Calculated properties

* amorphous SiO$_{2}$ surface model (OH coverage = 4.1 nm⁻²), band of the Si-O stretch of O bonded to Hf and Si (mixed with the Si-O stretch of OH bonded to Si; motion of the slab's own bonds; one mode per cell) at the reacting site before the step O-H* + O-Hf(C5H5)(NMe2)2* → (O)2Hf(C5H5)(NMe2)* + HNMe2 (earlier: HfCp(NMe2)3 binds at O-H and loses NMe2 as HNMe2), 1.5 nm² cell: r²SCAN+rVV10 (remark: not checked against measurements; one small patch, and a learned potential made the glass) infrared band strength per cell for out-of-plane polarisation 23 km/mol
* β-phase Si$_{3}$N$_{4}$ (0001) surface with areal densities of 6.0 NH$_{2}$/nm² and 6.0 NH/nm², band of the symmetric Hf-O stretch of O bonded to C and Hf (one mode per cell) at the reacting site after the step N-H* + Hf(OMe)4 → N-Hf(OMe)3* + MeOH, 1.5 nm² cell: PBEsol (remark: not checked against measurements; the product may have lower forms; less sure, as it couples to atoms that were held; rough, from few k-points) integrated IR absorption intensity per cell, summed over both in-plane polarisations 1.1 km/mol
* hydroxylated monoclinic HfO2(-111), with 2.3 terminal OH and 2.3 bridging OH per nm², band of the bend of OH bonded to two Hf (the higher in wavenumber of 2 such; one mode per cell) at the reacting site before the step O-H* + SiMe3Cl → O-SiMe3* + HCl, 1.3 nm² cell: PBEsol (remark: not checked against measurements) infrared band strength per cell for out-of-plane polarisation 0.0 km/mol
* otherwise H-covered Si(001)-2×1, with its top layer of Ge, band of the rock of BH2 bonded to two Ge (mixed with the twist of BH2 bonded to two Ge; one mode per cell) at the reacting site after the step B2H6(g) → BH3* + BH3(g) (at the two atoms of one dimer (bare Ge and bare Ge)), 2.4 nm² cell: PBEsol (remark: not checked against measurements; the product may have lower forms) infrared band strength per cell for out-of-plane polarisation 0.0 km/mol
* H-covered 3C-SiC(001)-2×1, band of the Si-H stretch of SiH bonded to two C and Si (one mode per cell) at the reacting site after the step CH3(g) + H* → CH4(g) (at a surface Si atom), 1.5 nm² cell: PBEsol (remark: not checked against measurements; the product may have lower forms) infrared band strength per cell for out-of-plane polarisation 8.9 km/mol
* OH/H-terminated GaN(10$\bar{1}$0) (one OH on each surface Ga, one H on each surface N), band of the bend of NH bonded to three Ga (the lower in wavenumber of 2 such; 2 modes per cell), 1.0 nm² cell: rev-vdW-DF2 (remark: not checked against measurements) infrared band strength per cell for out-of-plane polarisation 0.0 km/mol
* hydroxylated α-Al2O3(0001), with 15.3 bridging OH per nm², band of the O-H stretch of weakly hydrogen-bonded OH bonded to two Al (the higher in wavenumber of 2 such; one mode per cell) at the reacting site after the step O-H* + SiMe2(NMe2)2 → O-SiMe2(NMe2)* + HNMe2, 1.4 nm² cell: PBEsol (remark: not checked against measurements; the product may have lower forms; rough, from few k-points) integrated IR absorption intensity per cell, summed over both in-plane polarisations 14 km/mol
* H-covered Ge(001)-2×1, with its top layer of Si, band of the bend of H bonded to two Si (the lower in wavenumber of 2 such; one mode per cell) at the reacting site after the step H* + H* → H2(g) (with both atoms from the first of two neighbouring top atoms that aren't dimerised (SiH-H and SiH-H); each site atom also has an outer H), 2.6 nm² cell: r²SCAN+rVV10 (remark: not checked against measurements; this method's intensities are noisy on Si and Ge, and weak ones by twofold or more; the product may have lower forms) infrared band strength per cell for out-of-plane polarisation 0.0 km/mol